Lu6Cr3Th11O40 (P-42m)
functional: r2SCAN
computed band gap: 2.4 eV

O3-NaVO₂
functional: r2SCAN+U
computed band gap: 1.0 eV

Zn2SnSiAs4 (I-42m)
functional: r2SCAN+rVV10
net magnetic moment: 0.0 μB per atom

Mg₄Zr₁₃O₃₀ (P-1), (1 1 3) slab
functional: r2SCAN
surface energy: 1.1 J/m²

BiMgSeI₃ (P3m1)
functional: HSE06
computed band gap: 2.2 eV

PbPt2GaAl3O11 (P63mc), (10-13) surface
functional: r2SCAN
remark: perhaps lowered by a distortion
surface energy: 1.7 J/m²

Tl5SrTiNbSe8 (Pc)
functional: r2SCAN+rVV10
volume: 30 Å³ per atom

RuAl₃ (I4/mmm), (1 1 2) slab
functional: r2SCAN
work function: 4.5 eV

Gd₂Si₂O₇ (Fd-3m)
functional: HSE06
computed least direct gap: 6.09 eV
computed band gap with spin-orbit coupling: 6.00 eV

CsGaSn₂₄Ge₄Sb₄ (F-43m)
functional: HSE06
volume: 37 Å³ per atom

Ta4Os2C (Fd-3m)
functional: r2SCAN
density: 17.42 g/cm³
energy above competing phases: 56 meV/atom
cohesive energy: 8.42 eV/atom
states at Fermi level: 0.75 per eV per atom

W₂Ir₃B₅ (Imm2)
functional: r2SCAN+rVV10
density: 15.69 g/cm³
energy above competing phases: -39 meV/atom
cohesive energy: 7.48 eV/atom
states at Fermi level: 0.26 per eV per atom